Calculated properties

(010)-oriented In3P2As surface in Cc, 18.9 Å thin film | DFT (r2SCAN) | EA: 4.18 eV
strontium hexafluorotitanate, (110) thin film, ~9 Å thick, indexed on the ordered crystal's axes, outermost F replaced by Cl | HISS | EA: 4.57 eV